First-principles data

## polar orthorhombic (space group No. 29, Pca2_1) ZrO2 containing Mo on 12.5% of cation sites and compensating cation-site vacancies on 6.25% of cation sites, cell and ions relaxed to zero stress, single Zr26Mo4O64 SQS cell, single-domain state, 1 along the long axis, 3 along P measured from the fluorite phase
r²SCAN+rVV10 results
remark: not checked against measurements; functionals disagree widely
e33: -1.65 C m⁻²